CoNi₂Al₂, (101̄1)-oriented film, about 9 Å thick (on the ordered crystal's own axes), with In for the outermost Al | PBEsol (remark: doubtful) | degree of spin polarisation around E_F -7.84 % | maximum site-projected spin moment 0.160 μ_B
Ag7AuAl6 in Amm2 | mBEEF (remark: doubtful: it includes the strain energy of another functional's geometry) | ΔH_mix relative to Au₄Al₃ (I4/mmm) and Ag₄Al₃ (I4/mmm) 1.239 meV per atom
KRuO₄ (potassium tetraoxoruthenate(VII)) in I4₁/a, No. 88, (001)-oriented surface, 12.6 Å film | HSE06 (remark: doubtful) | theoretical E_g 1.31 eV
CdO (cadmium monoxide) in Fm3̄m, No. 225 | r²SCAN+rVV10 (remark: doubtful: the average over energy may be far from the value at the Fermi level itself, and can even change the other way) | DOS near E_F (about ±0.4 eV) 0.167 states/eV per atom